First-principles data

We ran r2SCAN on YMgGaGe2 [P3m1, no. 156] and found that its energy of formation is -0.54 eV/atom.

We ran r²SCAN+rVV10 on Hg2Cr2O8·H2O [C2/c, no. 15] and found that its mean Bader basin volume (Hg) is 18.3 Å³, its mean Bader basin volume (Cr) is 7.2 Å³, its mean Bader basin volume (O) is 14.8 Å³ and its mean Bader basin volume (H) is 2.1 Å³.

When HgC4N3H5Cl2 [P21/m, no. 11] is calculated with r²SCAN+rVV10, the mean Bader charge (Hg) is 0.95 e, the mean Bader charge (C) is 0.69 e, the mean Bader charge (N) is -1.30 e, the mean Bader charge (H) is 0.26 e and the mean Bader charge (Cl) is -0.56 e.

We ran r2SCAN on Sc8RuBi2 [Immm] and found that its volume is 22.9 Å³/atom.